Simulation summary

According to r²SCAN+rVV10, a 3-atom Mo cluster on TiN(111), with a full layer of O in the places of the next N, and H on one O in three (remark: an idealized termination; this method missed its lab check; reactions weren't searched for, so a lower one may exist) has an energy of a form that breaks surface bonds, relative to the lowest intact form of -1.98 eV.

According to RPBE + a wind-force scattering model, the jump of one matrix titanium atom into an adjacent vacant titanium site in orthorhombic titanium silicide (TiSi₂) [Cmcm, no. 63] (3.31 Å hop along (0, -0.21, 0.5) in fractional coordinates) (remark: the same calculation in r2SCAN missed its lab check; its sign is often wrong in transition metals) has an electron-wind coefficient K, the wind's effective charge times the resistivity (negative if pushed along the electron flow) (current along the jump) of 281 μΩ cm.

At the PBEsol on HSE06 geometries level, a substitutional N dopant paired with a monovacancy (NSi–VSi) in diamond cubic Si [Fd3̄m, no. 227] (charge 0, spin 1/2, about Cs symmetry, nucleus: Si with 4 Si at 2.36 Å, 3.8 Å from the atom with the most spin) shows a net spin on the atom (in its Voronoi cell) of 0.036 electrons.

At the RPBE//r²SCAN+rVV10 level, the etch step (*O)3Si(OCH3) + HCl(g) → (*O)2SiCl(OCH3) + *OH (HCl breaking the Si-O back bond) on α-cristobalite SiO₂ cut along the (101) plane and hydroxylated to 4.9 Q³ Si–OH groups per nm² (computational cell spanning 1.63 nm² in the surface plane) (remark: not checked against measurements) shows an adsorption energy before reaction (negative if bound) of -0.11 eV, a reaction energy (from the separated reactants to the product) of 1.24 eV and a reaction energy (from the separated reactants to the product, at the best site found) of 0.48 eV.

At the LAK + Boltzmann transport with a constant mean free path level, orthorhombic SrAu₂In₂ intermetallic [Pnma, no. 62] (after r2SCAN structural relaxation, unit cell with b < a < c) (remark: the same calculation in r2SCAN missed its lab check) shows an apparent carrier density from the size of the mean Hall coefficient at 295 K of 10.7 ×10²² cm⁻³ and a Hall mobility at 295 K per nm of mean free path of 0.279 cm²/(V s).

According to B3LYP-D4/C-PCM with no outer waters, [Ta(CHO₂)(OH)₄(H₂O)](aq) (distorted octahedral, singlet, ligand bound by 1 carboxyl O; ligand, in any protonation state: formate) has a highest harmonic wavenumber of 3830 cm-1.

At the r²SCAN level, rhombohedral lithium tantalum oxide (LiTaO₃) [R3c, no. 161] (LiNbO₃-type crystal, [1̄100] shear loading on (0001), cell otherwise free to relax) shows a stiffness of the softest long-wavelength acoustic wave (at 10.5% shear strain) of 44.7 GPa and a stiffness of the softest long-wavelength acoustic wave (at 14% shear strain) of 25.1 GPa.

According to ωB97M-V/SMD//B3LYP-D4 with 12 explicit outer waters, the substitution of NH₃ for H₂O in aqueous [Ca(H₂O)₈]²⁺ to form [Ca(NH₃)(H₂O)₇]²⁺ (remark: this method missed its lab check; the method's mean absolute error on like measurements is 1.8 log units) has a log10 of the binding constant at 25 °C of 2.3 and a standard Gibbs energy of reaction at 25 °C of -13.0 kJ/mol.

According to ωB97M-V//r²SCAN+rVV10, the reaction Hf(SCH3)* + F* + CH3SH(g) → Hf(SCH3)2* + HF(g) at a top Hf atom (originally bonded to 6 F) on (100)-oriented HfF₄ surface (simulation cell with a 1.52 nm² cross-section parallel to the surface) (remark: not checked against measurements; a state may be metastable) has a reaction energy of the ligand's uptake of 0.81 eV.

According to ωB97M-V//ωB97X-D3(BJ), the gas-phase dissociative electron attachment e⁻ + Ga(CH2Ph)Cl2 → GaCl2 + CH2Ph⁻ (remark: not checked against measurements) has a thermochemical threshold energy at 0 K of 1.79 eV.

According to r²SCAN, an O atom (bonded to 2 Ga and 1 Zn; 2.31 Å from the defect) at an O vacancy (charge 0; the missing O was bonded to 2 Ga and 1 Zn; nearest metals Ga at 1.4 Å, Zn at 1.4 Å, Ga at 2.1 Å, Zn at 3.5 Å and Zn at 3.6 Å) in a-InGaZnO₄ (cooling rate 3 K/ps) (remark: such values missed their lab check; a learned potential made the glass) has a quadrupole coupling C_Q of ¹⁷O of -6.19 MHz and a field-gradient asymmetry η of 0.83.

At the r²SCAN level, interstitial Ru in monoclinic HfO2 [P21/c] (charge 0) (remark: such values missed their lab check) shows an initial-state O 1s binding-energy shift from the perfect crystal (mean over 2 atoms 2.1 Å from the defect's centre, the lower in value of 2 sorts there) of 0.58 eV, an initial-state O 1s binding-energy shift from the perfect crystal (mean over 2 atoms 2.1 Å from the defect's centre, the higher in value of 2 sorts there) of 0.66 eV, an initial-state O 1s binding-energy shift from the perfect crystal (one atom 2.7 Å from the defect's centre) of -0.09 eV, an initial-state O 1s binding-energy shift from the perfect crystal (one atom 2.9 Å from the defect's centre) of -0.15 eV, an initial-state O 1s binding-energy shift from the perfect crystal (mean over 2 atoms 3.2 Å from the defect's centre) of -0.04 eV and an initial-state O 1s binding-energy shift from the perfect crystal (one atom 3.3 Å from the defect's centre) of 0.03 eV.